First-principles data

NbAg2Cu (P4/mmm, #123) was studied in HISS, where its DOS within ~0.2 eV of EF equals 0.251 states/eV per atom, its electron spin polarization in an energy window around EF equals -15.93 % and its max. atomic spin moment ms equals 2.251 μ_B.

TiRu5 (P-62m, #189) was studied in MS0, where its DOS within ~0.2 eV of EF equals 1.187 states/eV per atom.

Within HSEsol, TaFePtPd (I-4m2) is found to have a DOS within ~0.2 eV of EF of 0.364 states/eV per atom, an electron spin polarization in an energy window around EF of -25.08 % and a max. atomic spin moment ms of 2.868 μ_B.

Within PBEsol+SOC, YAl2S3 (P-3m1, #164) is found to have a DOS within ~0.2 eV of EF of 0.363 states/eV per atom.